Compound, Space group, Functional, Result
BiCu2O2(AsO4), Pnma, r2SCAN, energy above hull 18 meV/atom; cohesive energy 4.15 eV/atom; density 6.78 g/cm³; formation energy with spin-orbit coupling -1.101 eV/atom
BaCoAl4Si2 (barium cobalt aluminum silicide), P4/mmm, r2SCAN, interband ε2 (3 eV) 17; interband ε2 (5 eV) 10
Sr2PbPuO6, P21/c, r2SCAN, hole mass (along b) 6.5 m_e; hole mass (at 20° from the normal to the bc plane) 12 m_e
FeOsZn intermetallic, P4/nmm, r2SCAN, elastic constant (C11) 403 GPa; elastic constant (C12) 46.2 GPa; elastic constant (C13) 116 GPa; elastic constant (C33) 211 GPa; elastic constant (C44) 95.4 GPa; elastic constant (C66) 92.3 GPa
SrUO2N, I4/mcm, HSE06, theoretical band gap 3.3 eV
La15MgIn4 intermetallic, P4/mmm, r2SCAN, net magnetic moment 0.1 μB per atom
Hf2Pt3 intermetallic, Cmcm, r2SCAN, interband ε2 (3 eV) 12; interband ε2 (5 eV) 17
Y6ZnSi2 (yttrium zinc silicide), Immm, r2SCAN, interband ε2 (3 eV) 11; interband ε2 (5 eV) 6.7
CrPd4PtP (chromium palladium platinum phosphide), P4/mmm, r2SCAN, reflectance (450 nm) 55 %; reflectance (550 nm) 60 %; reflectance (633 nm) 60 %; reflectance (650 nm) 59 %
Cs2UNp2Te6 (cesium uranium neptunium telluride), C2/m, r2SCAN+rVV10, nearest neighbours (U–Te) 3.07 Å; nearest neighbours (Np–Te) 3.14 Å; nearest neighbours (Cs–Te) 3.81 Å
Ba2ScZn3Sn4 intermetallic, P-4m2, r2SCAN, reflectance (450 nm) 49 %; reflectance (550 nm) 52 %; reflectance (633 nm) 51 %; reflectance (650 nm) 51 %
FrScPuSe5 (francium scandium plutonium selenide), Cmcm, r2SCAN+rVV10, net magnetic moment 0.0 μB per atom